## BaSrO4 (space group C2/m), at 4 GPa
HSE06 results
theoretical Eg (direct): 4.293 eV
median photon energy of the optical transitions: 11.70 eV